Simulation summary

r²SCAN gives CaGa₃In (Pmn2₁, #31) a bulk modulus B of 54 GPa. r²SCAN gives CoRhTa (P6₃/mmc, #194) a bulk modulus B of 251 GPa. r²SCAN+rVV10 gives ilmenite-type TlSbO3 (R-3) a bulk modulus B of 44 GPa. r²SCAN predicts that AsO₆SrV (P3̄1c, #163) has a bulk modulus B of 117 GPa. r²SCAN gives BiGaO₈V₂ (P3̄m1, #164) a bulk modulus B of 115 GPa. r²SCAN+rVV10 gives BaGd₂S₄ (Pnma, #62) a bulk modulus B of 61 GPa. Experiment gives AlCuSe2 (I-42d) a bulk modulus of 84 GPa (chalcopyrite). r²SCAN gives chalcopyrite AlCuSe₂ (I4̄2d, #122) a bulk modulus B of 72 GPa. r²SCAN gives Cu2Au4Zn5 (P2/m) a bulk modulus B of 126 GPa. r²SCAN predicts that Hf2FePt (P4/mmm) has a bulk modulus B of 170 GPa. r²SCAN predicts that AsCZr₂ (P6₃/mmc, #194) has a bulk modulus B of 170 GPa. r²SCAN+rVV10 predicts that In₂MgTe₄ (I4̄2m, #121) has a bulk modulus B of 29 GPa. r²SCAN gives CaCu₉Sn₄ (I4/mcm, #140) a bulk modulus B of 105 GPa.